DFT results

When an isolated sheet of ordered PbS<sub>0.5</sub>Se<sub>0.5</sub> (biaxially strained in plane by +0.5%) is calculated with DFT (PBEsol), the ionization potential is 4.3 eV.
When MnFeNi6 [P4/mmm] is calculated with DFT (PBE), the volume is 11 Å³ per atom.
We ran PET-OMat-S (machine-learned potential) on AlScLa<sub>2</sub>O<sub>6</sub> [P4/mmm] (external pressure of 10 GPa) and found that its volume is 12 Å³ per atom.
We ran MACE-MPA-0 (machine-learned potential) on ZnCaO<sub>2</sub> [Cm] and found that its formation energy is -2.2 eV per atom.
We ran PBE+D3(BJ) on ZnAl2SnO6 [P-3m1] (+1% biaxial strain in the (0001) plane) and found that its energy relative to the unstrained cell is 2.003 meV/atom and its mean in-plane stress, positive in tension is 2.793 GPa.
When C15 Laves phase Pd<sub>2</sub>Ba is calculated with DFT (PBEsol), the shear modulus (Hill average) is 31.66 GPa, the Young's modulus (Hill average) is 85.04 GPa, the elastic constant C11 is 118.6 GPa, the elastic constant C12 is 75.95 GPa, the elastic constant C44 is 41.25 GPa and the Poisson's ratio (Hill average) is 0.343.
When B<sub>2</sub>Al<sub>3</sub>P<sub>4</sub>As [R3m] is calculated with B3LYP, the calculated band gap is 1.8 eV.
We ran DFT (PBEsol) on SnPbS2 [Imma] and found that its energy relative to the P4/mmm order is -1.395 meV/atom.
We ran DFT (PBEsol) on ScYCe<sub>2</sub>O<sub>6</sub> [P3m1] and found that its volume is 14 Å³ per atom.
When AgLuRb<sub>2</sub>I<sub>6</sub> [Fm-3m] (at the lattice parameters of K<sub>2</sub>LuAgI<sub>6</sub>) is calculated with DFT (PBEsol), the mean electron effective mass is 0.22 electron masses.
We ran MACE-MPA-0 (machine-learned potential) on OsNbLi<sub>2</sub>N<sub>6</sub> [R-3] and found that its bulk modulus is 67 GPa.
When MoTi2C2Si [P-6m2] is calculated with LAK (remark: doubtful: the average over energy may be far from the value at the Fermi level itself, and can even change the other way), the density of states within about 0.4 eV of the Fermi level is 0.397 states/eV per atom.
We ran PET-OMAD-S (machine-learned potential) on TaNb5C2N4 [C2/m] and found that its shear modulus (Hill average) is 139.9 GPa, its Young's modulus (Hill average) is 362.3 GPa, its Poisson's ratio (Hill average) is 0.295, its longitudinal speed of sound in a polycrystal is 7.163 km/s, its transverse speed of sound in a polycrystal is 3.865 km/s and its elastic Debye temperature is 582.5 K.
When sodium hexafluoroantimonate [Fm-3m] ([110] axis strained uniaxially by -0.8%) is calculated with DFT (PBEsol), the mean electron effective mass is 0.91 electron masses.
We ran MACE-MPA-0 (machine-learned potential) on AgCu2Ga [P4/mmm] (+1% biaxial strain in the (001) plane) (remark: doubtful: it relaxed to a cell whose proportions differ from the given one's by over 8%) and found that its energy relative to the unstrained cell is 0.408 meV/atom and its mean in-plane stress, positive in tension is 0.474 GPa.
Measurements on KCl (NaCl type, Fm-3m) find a formation enthalpy of -104.4 kcal/mol (298 K). When potassium chloride [P6<sub>3</sub>/mmc] is calculated with PBEsol+D3, the formation energy is -2.0 eV per atom.
When Sr<sub>2</sub>CsAsCl<sub>2</sub> [P-6m2] is calculated with DFT (PBE), the volume is 35 Å³ per atom.
When α-MoB2 [P6/mmm] (-2% biaxial strain in the (0001) plane) is calculated with BLYP, the density of states within about 0.2 eV of the Fermi level is 0.565 states/eV per atom, the mean Fermi velocity is 5.762 10⁵ m/s, the energy relative to the unstrained cell is 13.33 meV/atom and the mean in-plane stress, positive in tension is -11.63 GPa.
We ran PET-OMat-S (machine-learned potential) on Zn<sub>2</sub>MgO<sub>3</sub> [C2/m] and found that its volume is 10 Å³ per atom.
We ran DFT (PBEsol) on SnPbSeTe [P4/mmm] ([110] axis strained uniaxially by +2%) and found that its volume is 31 Å³ per atom.
When YLaAl2O6 [P-3m1] is calculated with SevenNet-0+D3(BJ) (machine-learned potential), the formation energy is -3.3 eV per atom.
When SnTiSr<sub>2</sub>O<sub>6</sub> [I4/m] (at the lattice parameters of Sr<sub>2</sub>HfSnO<sub>6</sub>) is calculated with B3LYP, the calculated smallest direct gap is 4.135 eV.
We ran rev-vdW-DF2 on Au<sub>2</sub>Rh<sub>2</sub>CTe [P4mm] and found that its density is 11.56 g/cm³, its mean distance to the nearest neighbour is 2.317 Å, its lattice constant a is 3.680 Å, its lattice constant c is 7.843 Å and its mean distance from the Te site to its first shell of neighbours is 2.545 Å.
We ran DFT (PBEsol) on Ba2F3Cl [R3m] and found that its formation energy is -3.5 eV per atom.